DFT results

With r²SCAN, we obtain for YAl3N4 (Pmc2_1, no. 26) a bulk modulus of 179 GPa. Calculations on Y2BiO2 (Amm2, no. 38) with r²SCAN yield an energy of formation of -2.89 eV per atom. With HSE, we obtain for BaGa2Te2Se2 (Cccm, no. 66) a theoretical band gap of 1.84 eV. With r²SCAN, we obtain for Sc5Ti4N7 (C2/m, no. 12) a net moment of 0.00 μB per atom. Calculations on a (010)-oriented NaAgGa2O4 surface (Pc, no. 7) (slab: large) with the study of adsorption in HSE06+D4 (starting from r2SCAN's structures) (remark: at this coverage) yield an adsorption energy of H by HSE06+D4 of -0.27 eV. Calculations on a (101)-oriented Bi2MgTe4 surface (C2/m, no. 12) with r2SCAN+rVV10 yield an ionization potential of 5.30 eV. Calculations on Ta5S2 (I4/mmm, no. 139) with r2SCAN+rVV10 yield an energy of formation of -0.61 eV per atom. Calculations on the (10-10) surface of LaO(NO3) (P-62c) with G₀W₀@r2SCAN, with the vacuum from r2SCAN yield an ionisation energy by G0W0 of 6.18 eV and an electron affinity by G0W0 of 1.91 eV. With r²SCAN, we obtain for a (112)-oriented NaSrB2S4 surface (I4/mcm, no. 140) a surface energy of 0.03 J/m². With r2SCAN+rVV10, we obtain for a (110)-oriented Cd2RuCl6 surface (Pnnm, no. 58) a surface energy of 0.41 J/m². With r2SCAN+rVV10, we obtain for Pb2Bi25ThAsSe27 (Cm, no. 8) a density of 7.98 g/cm³, an energy above competing phases of 47 meV/atom, a cohesive energy of 3.13 eV/atom and a states at Fermi level of 0.18 per eV per atom. Calculations on CuHgBeAlTe4 (P222_1, no. 17) with r2SCAN+rVV10 yield a density of 6.13 g/cm³, an energy above competing phases of 26 meV/atom and a cohesive energy of 3.14 eV/atom.